Compound, Symmetry, System, Theory, Remark, Result, observed
GePbSi₂C₃Sn, "Cm, #8", -, GGA-PBEsol, -, N(E) within ~0.4 eV of E_F 0.109 states/eV per atom; enthalpy of mixing ΔH_mix from the Cm end members GeSi₃C₃Sn and GePb₃C₃Sn 52.00 meV/atom, -
BaSrZrTiO6, F-43m, "neutral Zr-on-Ba antisite, 40-atom cell", r²SCAN, -, mean outward displacement of first-shell atoms from the defect site -0.106 Å; largest host-atom relaxation distance 0.106 Å, -
Ge₄Se₃Te, -, 2D form, GGA-PBEsol, "doubtful: the k-mesh, or the interpolation on it, may be too coarse", calculated max. energy gap near E_F 0.757 eV; calculated HOMO-LUMO energy gap ΔE_HL 0.757 eV, -
Bi₃SbTe₆, "Cm, #8", "2D form, 1L", PBEsol+D3(BJ), doubtful: it includes the strain energy of another functional's geometry, E_f 0.0 eV per atom, -
Ga₂SeS, "C2/m, #12", "2D form, 1L", PBE+D3(BJ), -, cleavage energy 0.3 J/m2, -
SnSi₃C₂Ge₂, "R3m, #160", "neutral Ge monovacancy (3-fold site), supercell of 32 atoms", GGA-PBEsol, -, N(E) within ~0.4 eV of E_F 0.200 states/eV per atom, -
MnSbSe₂I, "C2/m, #12", "neutral Mn monovacancy (next to 4 I and 2 Se), supercell of 30 atoms", r²SCAN, -, calculated max. energy gap near E_F 0.603 eV; calculated HOMO-LUMO energy gap ΔE_HL 0.000 eV, -
zinc-blende AlAs, -, -, PW91, -, calculated energy gap 1.5 eV, band gap = 2.2 eV (0 K)